DFT results

Compound	Symmetry	System	Functional	Volume [Å³/atom]
GaInAlP3	Pm	superlattice, 1/1 stacking	GGA-PBEsol	21.9
TiZrBa2O6	P4/mmm	superlattice, 1/1 stacking	r²SCAN	13.8